DFT results

Co₇Zr₄Ge₆ (Im3̄m) by PBE -> density of states within about 0.4 eV of the Fermi level 0.546 states/eV per atom